Computed values

NiRu2Al3 (space group P-3m1) by revPBE -> mean density of states in a window of roughly ±0.4 eV centred on EF 0.265 states/eV per atom
Hf2WTi2C5 (space group R3m) by DFT (PBEsol) -> mean density of states in a window of roughly ±0.4 eV centred on EF 0.240 states/eV per atom
molybdenum monoboride (MoB) (space group C2/c), Mo-site W (W(Mo)), substitution level 1/14 by DFT (r2SCAN) -> mean density of states in a window of roughly ±0.4 eV centred on EF 0.407 states/eV per atom
Ti2TaWN4 (space group P3m1), N-site C (C(N)) (next to 3 Ti and 3 W), substitution level 1/16 by DFT (PBEsol) -> mean density of states in a window of roughly ±0.4 eV centred on EF 0.419 states/eV per atom
WMo3N4 (space group P-3m1), neutral Mo-on-W antisite, 32-atom cell by DFT (LDA) -> mean density of states in a window of roughly ±0.4 eV centred on EF 0.411 states/eV per atom
Sr2TiTaO6 (space group P4/mmm), Sr-site Bi (Bi(Sr)), with 25% bismuth by DFT (r2SCAN) -> mean density of states in a window of roughly ±0.4 eV centred on EF 0.351 states/eV per atom
L21 MnNi2Al, Mn-site Cr (Cr(Mn)), with 12.5% chromium by DFT (PBEsol) -> mean density of states in a window of roughly ±0.4 eV centred on EF 0.722 states/eV per atom, spin polarisation in the vicinity of the Fermi level -22.23 %, net spin magnetisation per cell 31.41 μB, maximum atom-resolved spin moment 3.183 μB
rock-salt InN (space group Fm-3m), W substituting for In, 1 in 16 by optB88-vdW (remark: doubtful) -> mean density of states in a window of roughly ±0.4 eV centred on EF 0.243 states/eV per atom
GST-124 (GeSb2Te4) (space group R-3m), Sb-site Cd (Cd(Sb)), substitution level 1/8 by DFT (LDA) -> mean density of states in a window of roughly ±0.4 eV centred on EF 0.421 states/eV per atom
In2PSb (space group R3m), neutral Sb interstitial, 28-atom cell by DFT (LDA) -> mean density of states in a window of roughly ±0.4 eV centred on EF 0.136 states/eV per atom
Zr3Ag (space group P4/mmm), at a (001) biaxial strain of -1% by DFT (PBE) -> mean density of states in a window of roughly ±0.4 eV centred on EF 1.279 states/eV per atom
C3GeSi6 (space group Cm) by GFN1-xTB (tight binding) -> mean density of states in a window of roughly ±0.4 eV centred on EF 0.236 states/eV per atom
A15 Ti3Ir, Ir-site Ni (Ni(Ir)), substitution level 1/8 by DFT (PBEsol) -> mean density of states in a window of roughly ±0.4 eV centred on EF 1.328 states/eV per atom
Fe6Co4NiPd (space group I4/mmm) by LAK -> mean density of states in a window of roughly ±0.4 eV centred on EF 0.467 states/eV per atom, spin polarisation in the vicinity of the Fermi level -53.13 %, maximum atom-resolved spin moment 3.179 μB
Ti3W3C5 (space group Cm) by DFT (PBEsol) -> mean density of states in a window of roughly ±0.4 eV centred on EF 0.354 states/eV per atom
Pt3Au2Ag (space group Amm2) by revPBE -> mean density of states in a window of roughly ±0.4 eV centred on EF 0.513 states/eV per atom